FeNiGeSi (P21, no. 4) / SevenNet-0 (machine-learned potential) (remark: without LO-TO splitting) / highest phonon wavenumber at q = 0 (without LO–TO splitting): 375 cm⁻¹
t-Se, substitutional antimony, 1 of 27 replaced / r²SCAN+rVV10 (remark: doubtful: it includes the strain energy of another functional's geometry) / substitutional energy: -0.33 eV
rubidium fluoride (RbF), (001) thin film, thickness ~11 Å, K replacing the outermost Rb atoms / HSE06 hybrid DFT / electron affinity (EA): 0.84 eV
TiAl2 (I41/amd), (001) surface, 6.1 Å film / DFT (PBE) / mean nearest-neighbour distance: 2.745 Å / extent of the slab's atomic coordinates along the surface normal: 4.228 Å / smallest interatomic separation: 2.708 Å
ordered Mg0.5Hg0.5S (R3m, no. 160), phosphorus-on-sulfur substitution (next to 1 Hg and 3 Mg), 1 of 14 replaced / B3LYP / theoretical widest band gap in the vicinity of the Fermi level: 1.082 eV / theoretical HOMO-LUMO gap: 0.846 eV / maximum atom-resolved spin moment: 0.143 μB
rutile HfO2(001), 6.4 Å thin film / HSE06@PBE / theoretical energy gap: 5.78 eV [observed: bulk HfO2 (monoclinic, P21/c): band gap = 5.7 eV]
LiNbO3-type MgSiO3(11-20), 7.3 Å thin film / DFT-LDA / ionization energy: 7.04 eV
Nb-W compound NbW (Cmme, no. 67), (001) slab, 9.2 Å thin film / DFT (PBE) / surface energy σ: 2.20 J/m2
indium selenide (InSe) (R3m, no. 160), free-standing 2D crystal, 1L / HSE06@PBE / theoretical lowest direct band-gap energy E_dir: 2.436 eV [observed: bulk InSe (rhombohedral, R3m): smallest direct gap = 1.35 eV]
α-Li3N / optB88-vdW / m_h* (harmonic average over directions): 1.374 mₑ
Ag-Pd compound Ag3Pd (Pm-3m, no. 221), (111) slab, 9.4 Å thin film / MACE-MPA-0 (machine-learned potential) / surface energy σ: 0.84 J/m2
Na2LaLuS4 (C2/m), (010) surface, 10.1 Å film / DFT (PBE) / surface energy σ: 0.74 J/m2